Simulation summary

Cu in Fm-3m by EAM (force field) -> longitudinal speed of sound in a polycrystal 4.752 km/s, transverse speed of sound in a polycrystal 2.317 km/s, elastic Debye temperature 340.2 K; vs expt.: longitudinal speed of sound = 4660 m/s (ultrasonic), transverse speed of sound = 2.27 km/s (298 K), Debye temperature = 343 K (low-temperature value)
cubic Au₂AgSn in Fm-3m by DFT (r2SCAN) -> volume 19.3 Å³ per atom
hexagonal ordered W₀.₅Mo₀.₅STe in P-6m2, V_S⁰ center, 24 atoms/cell by SCAN (remark: doubtful) -> net spin moment of the cell 0.318 μB, largest spin moment on one atom 0.099 μB
ScAlN2 in P4/mmm by DFT (LDA) -> elastic Debye temperature 1034 K
CsCl-type MgRh in Pm-3m, neutral Mg vacancy, 32-atom cell by DFT (LDA) -> density of states within about 0.4 eV of the Fermi level 0.826 states/eV per atom
cubic ordered Si₀.₅Sn₀.₅ in F-43m, (110) face, 6.4 Å thick hydrogen-passivated film by RPBE -> calculated smallest direct gap 1.642 eV
hexagonal WVSe₂Te₂ in P-6m2 by DFT (PBE) -> density of states within about 0.4 eV of the Fermi level 0.262 states/eV per atom, spin polarisation near the Fermi level -30.15 %, largest spin moment on one atom 1.370 μB
trigonal ordered In₀.₅Al₀.₅N in P3m1, Si_N center (next to 3 Al and 1 In), 1 of 18 replaced by vdW-DF-C09 -> net spin moment of the cell 1 μB, largest spin moment on one atom 0.398 μB
NiGe, (001) film, about 9 Å thick, with Al for the outermost Ge by DFT (PBEsol) (remark: doubtful) -> density of states within about 0.2 eV of the Fermi level 0.411 states/eV per atom
beta-lutetium pyrosilicate, (110) face, 5.3 Å thick film by PW91 -> ionization energy 6.28 eV
cubic ordered Ti₃Al₀.₇₅In₀.₂₅N in Im-3m by optB88-vdW -> density of states within about 0.4 eV of the Fermi level 0.991 states/eV per atom
Hg2SeTe in P3m1, (11-20) surface, 11.2 Å film by hybrid DFT (HSE06) -> calculated band gap 1.12 eV
rhombohedral ordered In₀.₇₅Ga₀.₂₅P in R3m, V_Ga⁰ center, 32 atoms/cell by DFT (LDA) (remark: doubtful) -> net spin moment of the cell 0.239 μB, largest spin moment on one atom 0.020 μB
triclinic CuAgAl₂S₂Se₂ in P1 by DFT (PBE) -> density 4.252 g/cm³, mean distance to the nearest neighbour 2.354 Å, lattice constant a 5.666 Å, lattice constant b 5.672 Å, lattice constant c 6.708 Å, mean distance from Cu to its 4 nearest neighbours 2.412 Å
Hg2MgTe3 in P3m1, neutral Hg-on-Mg antisite, 24-atom cell, from the pure elements by DFT (PBEsol) -> formation energy 1.36 eV
hexagonal InGa₂N₃ in P6₃mc, V_In⁰ center, 36 atoms/cell by DFT (PBEsol) -> net spin moment of the cell 2.999 μB, largest spin moment on one atom 0.640 μB
Al2CS in R3m, P substituting for S, 14.3% P by DFT (PBEsol) -> density of states within about 0.4 eV of the Fermi level 0.180 states/eV per atom
FeCoPd in I4mm, neutral Fe-on-Pd antisite, 27-atom cell by DFT (PBE) -> density of states within about 0.4 eV of the Fermi level 0.940 states/eV per atom, spin polarisation near the Fermi level -65.47 %, net spin moment of the cell 46.96 μB, largest spin moment on one atom 2.874 μB
Ta₂C (tantalum hemicarbide), (10-10) slab, roughly 8 Å in thickness, outermost Ta sites occupied by Ti by DFT (PBEsol) -> mean distance to the nearest neighbour 2.117 Å, height between the outermost atoms 6.639 Å, distance from a replaced site to the nearest atom of the rest of the film 2.051 Å
monoclinic Sb₂AsS₂ in C2/m by DFT (PBEsol) (remark: doubtful: the average over energy may be far from the value at the Fermi level itself, and can even change the other way) -> density of states within about 0.4 eV of the Fermi level 0.052 states/eV per atom
epsilon-iron monosilicide in P2₁3, (001) face, 8.8 Å thick film by DFT (PBEsol) (remark: doubtful) -> mean distance to the nearest neighbour 2.284 Å, distance between the film's outermost nuclei 7.371 Å, shortest distance between two atoms 2.261 Å
orthorhombic YSc₂N₃ in Pmmm by DFT (PBE) -> volume 12.7 Å³ per atom
trigonal ordered ZnS₀.₅Se₀.₅ in P3m1, (11-20) face, 5.8 Å thick film by HSE06@PBE -> ionization energy 6.78 eV
Ga2CO in R3m, (11-20) surface, 4.9 Å film by DFT (PBEsol) (remark: doubtful) -> work function 4.98 eV